r²SCAN run on Cu₂SiSe₃ in Cc finished: C44 = 28.0 GPa, C55 = 25.9 GPa, C66 = 34.9 GPa, C15 = 10.7 GPa, C25 = -11.4 GPa, C35 = -0.9 GPa
r2SCAN+U and HSE06 run on La₃VO₆ in Cmc2₁ finished: C44 = 40.5 GPa, C55 = 37.3 GPa, C66 = 34.8 GPa
r2SCAN+rVV10 and r2SCAN run on Sr₂BiInS₅ in Cmc2₁ finished: C11 = 105 GPa, C12 = 28.5 GPa, C13 = 38.9 GPa, C22 = 68.6 GPa, C23 = 37.7 GPa, C33 = 69.8 GPa
r2SCAN+rVV10 and r2SCAN run on CdInPSe in R3m finished: C11 = 99.1 GPa, C12 = 44.6 GPa, C13 = 40.3 GPa, C33 = 109 GPa, C44 = 19.6 GPa, C14 = -8.5 GPa
r²SCAN run on Zn₄SiS₆ in Cc finished: C11 = 109 GPa, C12 = 35.5 GPa, C13 = 28.6 GPa, C22 = 103 GPa, C23 = 29.5 GPa, C33 = 110 GPa
r²SCAN run on BaGaON in Pca21 finished: C11 = 170 GPa, C12 = 47.1 GPa, C13 = 77.0 GPa, C22 = 151 GPa, C23 = 38.9 GPa, C33 = 225 GPa
r²SCAN run on wurtz-stannite Cu₂MgSiS₄ finished: C11 = 125 GPa, C12 = 63.0 GPa, C13 = 54.3 GPa, C22 = 118 GPa, C23 = 49.4 GPa, C33 = 147 GPa
r²SCAN run on Cu₂MgSiTeSe₃ in Cm finished: C46 = -0.7 GPa
r²SCAN run on NaAs in P2₁2₁2₁ finished: C44 = 6.8 GPa, C55 = 18.8 GPa, C66 = 5.8 GPa
r²SCAN run on eulytite-type bismuth orthogermanate finished: C11 = 121 GPa, C12 = 25.9 GPa, C44 = 44.0 GPa; vs expt.: C11 = 115.8 GPa (single crystal, 298 K), C12 = 27 GPa (single crystal, 298 K), C44 = 43.6 GPa (single crystal, 298 K)
r²SCAN run on Cu₂MgIn₂S₅ in Cm finished: C11 = 114 GPa, C12 = 39.0 GPa, C13 = 55.5 GPa, C22 = 117 GPa, C23 = 57.3 GPa, C33 = 93.8 GPa
r2SCAN+rVV10 and r2SCAN run on AgAlSiSe₄ in I4̄ finished: C16 = 0.6 GPa